DFT results

Task: estimate the r2SCAN+rVV10 result for an O atom (in C7H6O; bonded to C, and to Si of the surface) of reacted benzaldehyde (inserted into a surface Si-Si bond) on (2×1)-reconstructed Si(100) surface with each dimer atom capped by one Cl (adsorbed at a surface density of 0.85 × 10¹⁴ per cm²) (remark: other products may be lower).
Answer: d(O–C) 1.44 Å, distance from adsorbate O to the bonded surface Si atom 1.64 Å and height above the topmost non-hydrogen atom of the adsorbate-free surface -1.1 Å